- SrZnO2 (strontium zinc oxide) in Pnma, #62, electron transport: r2SCAN + spin-orbit coupling Seebeck coefficient at 900 K (doping 1e+18 per cm³) -502 μV/K, Seebeck coefficient at 900 K (doping 1e+19 per cm³) -306 μV/K, Seebeck coefficient at 900 K (doping 1e+20 per cm³) -132 μV/K